Calculated properties

AlAsIn₂S₃ [Cm] by r²SCAN+rVV10 => density 3.89 g/cm³, energy above competing phases 113 meV/atom, cohesive energy 3.76 eV/atom